Within LDA, LaScO<sub>3</sub> (perovskite) ((110) epitaxial film at a biaxial misfit strain of 0%, P-1 phase, pseudocubic axes chosen so that a ≤ b) (remark: not checked against measurements) is found to have a lattice parameter a of 3.984 Å, a length of lattice vector b of 3.999 Å, a cell length c of 3.993 Å, a V<sub>cell</sub>/Z of 63.60 Å^3, an average bond angle at anions shared by neighboring octahedra of 148.5 degrees and a largest departure of a unit-cell angle from 90° of 0.5 degrees.

An H atom (of a hydroxyl; nearest O at 0.973 and 2.34 Å; its O has Zn at 2.06 Å (which has 4 O), Zn at 2.21 Å (4 O), Zn at 2.30 Å (5 O)) at interstitial H (charge +1; as a hydroxyl; nearest metals Zn at 2.5 Å, Zn at 2.5 Å, Zn at 2.7 Å, Zn at 2.9 Å and Zn at 3.2 Å) in a-GaZnO (Ga:Zn = 1:2) was studied in r2SCAN (remark: such values missed their lab check, which had only other elements; a learned potential made the glass; includes a lasting rearrangement of the glass), where its ²H quadrupole coupling C_Q (eQV_zz/h) equals 0.283 MHz and its η (EFG) equals 0.03.

a single Ru adatom on graphene under 3% of biaxial tension was studied in rev-vdW-DF2 (remark: the same calculation in r2SCAN+rVV10 missed its lab check on barriers), where its minimum activation energy for surface diffusion by hopping equals 0.722 eV.

Within r2SCAN, substitutional In on the Ni site (InNi) in orthorhombic NiSi (nickel monosilicide) [Pnma, #62] is found to have a relaxation volume in a 192-site supercell of 15.7 Å^3, a separation between the defect atom and its nearest Si neighbour of 2.52 Å and a Bader charge on the In point-defect atom of 0.38 e.

Within HSE06, the P–P complex (PSi–PSi) in quartz (silicon dioxide) [P3<sub>2</sub>21, #154] (charge +1, spin 1/2, about C1 symmetry, nucleus: O with 1 P at 1.60 Å and 1 Si at 1.64 Å, 1.6 Å from the atom with the most spin) (remark: this charge is never the stable one) is found to have a Fermi contact hyperfine coupling a<sub>iso</sub> of ¹⁷O of -105 MHz, an anisotropic part b of the ¹⁷O hyperfine interaction (A∥ = a<sub>iso</sub> + 2b) of -26.2 MHz, a ¹⁷O NQCC of -6.38 MHz, a quadrupole asymmetry parameter of 0.36, a ∫(ρ↑ − ρ↓) dV over the atom's Voronoi cell of 0.149 electrons and a s-projected spin magnetization within the atom's PAW sphere of 0.012 electrons.

The reaction O-[C3H9Si]* + HfCp2Me2 → O-Hf(C5H5)2Me* + [C3H9Si]Me (HfCp2Me2 = bis(cyclopentadienyl)dimethylhafnium) at a full inhibitor layer of (dimethylamino)trimethylsilane (bound by SiMe3(NMe2) + H* → SiC3H9* + C2H7N; 2.5 per nm²), less one molecule per cell, on amorphous HfO<sub>2</sub> surface with an OH density of 6.7 nm⁻² (A = 1.19 nm², P = 10 Pa) was studied in transition-state theory on ωB97M-V//r²SCAN+rVV10 (remark: not checked against measurements; a higher saddle may lie on the way; an unconfirmed saddle; one patch of a glass that a learned potential made; with estimated vibrations), where its log k (base 10, k in s⁻¹) for the surface reaction from the adsorbed state at 250 °C equals -20.5.

Within r²SCAN+rVV10, wurtzite GaN with Hf replacing Ga at the 180° domain wall on (10-10) (zigzag inversion domain wall IDB*, defect charge +1, one defect in every 99 Å² of wall plane) is found to have a shortest bond distance around Hf at the energetically preferred domain-wall site of 2.01 Å, a Q<sub>B</sub>(Hf), lowest-energy site at the wall of 2.35 e, a shortest bond distance around Hf in the more stable domain of 2.03 Å and a Bader partial charge of the hafnium atom in its preferred domain of 2.34 e.

Within r²SCAN+rVV10, a loss peak (mostly the Si-H stretch of SiH bonded to three Si) in the infrared difference spectrum (after less before, reacting groups only, field normal to the surface, 20 cm-1 line width) of the step SiH3* → SiH* + H2(g) (at two bonded surface atoms (Si-SiH3 and Si-H)) on otherwise hydrogen-terminated Si(110) surface (1.3 nm² per periodic cell) (remark: not checked against measurements; this method's intensities are noisy on Si and Ge, and weak ones by twofold or more; the product may have lower forms) is found to have a loss of infrared intensity per cell, expressed as that of a single line of equal height of 7.0 km/mol.

Within PBE0-D3(BJ)//ωB97X-D3(BJ), gaseous TaBr4⁻ (triplet, anion of: tantalum tetrabromide) (remark: the singlet is spin-contaminated, so the true gap is probably about twice this) is found to have a singlet–triplet splitting ΔE<sub>ST</sub> (singlet minus triplet, no ZPE) of 0.29 eV.

Within RPBE//rev-vdW-DF2, loss of one F atom from adsorbed SiHF<sub>3</sub> to the surface, forming SiHF<sub>2</sub>* and F*, on Si-terminated MoSi<sub>2</sub>(112) in the tetragonal phase (remark: not checked against measurements) is found to have a ΔE<sub>r</sub> (each adsorbed species calculated separately) of -0.79 eV.

An O atom (bonded to 3 In and 1 Ga at 1.97 to 2.33 Å) in amorphous multicomponent oxide with In, Ga and Zn cations in a mole ratio of 2:2:1 (pristine structure from quench run 6) was studied in r2SCAN (remark: such values missed their lab check; a learned potential made the glass), where its C_Q (e²qQ/h) of ¹⁷O equals -2.33 MHz and its η (EFG) equals 0.57.

the third transition state in the aqueous cleavage of the Si-N bond of Si(OH)3-NHSiH3 (a cluster model of silicon nitride) by F⁻ (3 further explicit waters, etchant at 1 mol/L, associative path; at this point: H transfer) was studied in ωB97M-V/SMD//B3LYP-D4, where its Si-N Wiberg bond order (bond to the leaving group) equals 0.35, its q<sub>IAO</sub>(central Si) equals 1.87 e and its q<sub>IAO</sub>(leaving N) equals -0.94 e.

Within transition-state theory with Eckart tunneling on PBE0-D3(BJ)//ωB97X-D3(BJ), the gas-phase abstraction Pt(CH3)2(cod) + H → Pt(cyclo[CH2CH2CHCHCH2CHCHCH])(CH3)2 + H2 (cod: 1,5-cyclooctadiene) (remark: not checked against measurements) is found to have a log10 rate constant (cm3 molecule-1 s-1, 100 °C, high-P limit) of -11.2, a log10 rate constant (cm3 molecule-1 s-1, 200 °C, high-P limit) of -11.1, a log10 rate constant (cm3 molecule-1 s-1, 300 °C, high-P limit) of -10.9 and a log10 rate constant (cm3 molecule-1 s-1, 400 °C, high-P limit) of -10.8.

Within rev-vdW-DF2//r²SCAN+rVV10, the reaction Hf(NMe2)4 → Hf(NMe2)3* + NMe2* (dissociative adsorption) on GaN(10-10) surface without adsorbates (in-plane supercell area 0.99 nm²) (remark: not checked against measurements) is found to have a reactant adsorption energy (negative if bound) of -4.09 eV and a ΔE<sub>rxn</sub> from the separated reactants to the product, at the most favourable site found of -4.28 eV.

Ag segregant at the Ti-terminated Cu(111)/TiN(111) coincidence interface (solute on an Cu site 1.1 Å from the interface, one per 0.66 nm², 4:3 cell match, 30° rotation, TiN strain -2.4% and -2.4%) was studied in r2SCAN (remark: not checked against measurements; an idealized interface, with no sites tried inside the TiN), where its impurity segregation energy with respect to the substitutional position in bulk Cu (negative = attractive) equals 0.06 eV.

[As(C<sub>3</sub>H<sub>2</sub>O<sub>4</sub>)(OH)<sub>4</sub>]- in aqueous media (trigonal bipyramidal, singlet, ligand bound by 1 carboxyl O; ligand, in any protonation state: malonate) was studied in ωB97M-V/SMD//B3LYP-D4 with 12 explicit outer waters, where its net IAO charge on the outer-sphere waters equals -0.18 e.

Within r²SCAN molecular dynamics, the recoil ejection of SiCl3 from the surface of Si<sub>0.5</sub>Ge<sub>0.5</sub>(100)-(2×1):H surface (initially one H per dimer atom) with HCl added at a coverage of 3.3 nm⁻² (outward momentum normal to the surface imparted to the entire SiCl<sub>3</sub> moiety, attached via 1 Si–Ge bond with its Si lying 1.19 Å beneath the topmost atom, 1.22 nm² simulation cell, 0 K) (remark: not checked against measurements) is found to have an outward translational energy of desorbed SiCl<sub>3</sub> (estimated, 4.139 eV recoil) of 0.21 eV.

Within LAK on r²SCAN geometries, an O atom (of a hydroxyl; neighbours Zn at 2.09 Å (which has 4 O), Zn at 2.13 Å (5 O), In at 2.19 Å (6 O); H at 0.976 Å; 0.98 Å from the defect) at interstitial H (charge -1; as a hydroxyl; nearest metals Zn at 2.3 Å, Zn at 2.5 Å, Zn at 2.6 Å, In at 2.7 Å and Zn at 3.0 Å) in a-InZnO (In:Zn = 1:3) (remark: such values missed their lab check; a learned potential made the glass; it may ionize in a larger cell; metals trap two of the electrons, and in HSE06 such forms are almost never as stable as charge +1) is found to have a C_Q (e²qQ/h) of ¹⁷O of -5.45 MHz and a η (EFG) of 0.25.

the fcc Cu(111) / 4 atomic planes of bcc Ta(110) / fcc Cu(111) junction (listed from the bottom up, matched at 14:10:14 surface cells, strained by up to 2.1%, each crystal's close-packed rows turned from the last one's by 9° then 9°, the two leads twinned) was studied in r2SCAN (remark: an idealized interface), where its areal Bader charge density of the bottom Cu equals -3.9 e/nm², its Q<sub>Bader</sub>/A of the Ta equals 7.8 e/nm² and its Q<sub>Bader</sub>/A of the upper Cu equals -3.9 e/nm².

A vacant Al site (VAl) in zinc-blende aluminum arsenide (q = -3) was studied in r2SCAN (remark: such values missed their lab check, which had only other elements), where its Al 2p ΔBE (initial state, defective minus perfect crystal, 12-atom average at 3.9 Å from the defect center) equals -1.05 eV.

Within LAK + Boltzmann transport with a constant mean free path, orthorhombic SrPdIn<sub>4</sub> [Cmcm, #63] (relaxed using the r2SCAN functional, a the shortest axis and b the longest) (remark: the same calculation in r2SCAN missed its lab check) is found to have a Hall carrier concentration n<sub>H</sub> at 295 K (from the magnitude of the mean R<sub>H</sub>) of 4.59 ×10²² cm⁻³ and a μ<sub>H</sub>/λ at 295 K (mean free path λ in nm) of 0.799 cm²/(V s).

Within r2SCAN, an O atom (bonded to 4 In; 3.83 Å from the defect) at an O vacancy (charge 0; the missing O was bonded to 3 In and 1 Zn; nearest metals Zn at 1.9 Å, In at 2.1 Å, In at 2.2 Å, In at 2.7 Å and Zn at 3.3 Å) in a-InZnO (In:Zn = 1:1) (remark: not checked against measurements; a learned potential made the glass; the structure isn't a minimum in HSE06; it may ionize in a larger cell; with the core hole its sign may differ) is found to have an O 1s XPS binding energy shift (initial-state approximation) referenced to the mean of all O sites in the defect-free film of -0.11 eV and a change in the atom's initial-state O 1s binding energy on introducing the defect of 0.05 eV.

Within transition-state theory on optB88-vdW//r²SCAN+rVV10, tricarbonyl(trimethylenemethane)ruthenium adsorbed on a full inhibitor layer of 3-hexyne (bound by hexyne + H* → C6H11*; 2.7 per nm²) on amorphous TiO2 with 4.1 OH per nm² (1.46 nm² cell, gas at 10 Pa) (remark: not checked against measurements; one patch of a glass that a learned potential made; with estimated vibrations) is found to have a common logarithm of the fraction of sites occupied by the intact molecule at equilibrium at 250 °C, disregarding reactions of -8.2.

Within r2SCAN, a Zn atom (bonded to 4 O; 2.90 Å from the defect) at an O vacancy (charge +2; the missing O was bonded to 1 In and 2 Ga; nearest metals In at 2.3 Å, Ga at 2.5 Å, Zn at 2.9 Å, Ga at 3.1 Å and Ga at 3.5 Å) in reduced-density amorphous InGaZnO<sub>4</sub> (ρ = 5.53 g cm⁻³) (remark: not checked against measurements; a learned potential made the glass; without the cell's charged background, about 0.2 eV higher per unit of positive charge; with the core hole its sign may differ) is found to have a Zn 1s XPS binding energy shift (initial-state approximation) referenced to the mean of all Zn sites in the defect-free film of -0.30 eV and a change in the atom's initial-state Zn 1s binding energy on introducing the defect of -0.23 eV.